First-principles data

- Ge3SSeTe (Cm): PBEsol lowest optical phonon frequency at Γ (imaginary shown as negative) 59.61 1/cm, direction-averaged lattice contribution to the thermal conductivity at room temperature 1.461 W/mK, average lattice thermal conductivity of the isotopically pure crystal at room temperature 1.470 W/mK
- tetragonal ordered CaGe<sub>0.5</sub>Si<sub>0.5</sub>N<sub>2</sub> (I-4, no. 82): PET-OMAD-S+D3(BJ) (machine-learned potential) lowest optical phonon frequency at Γ (imaginary shown as negative) 167.0 1/cm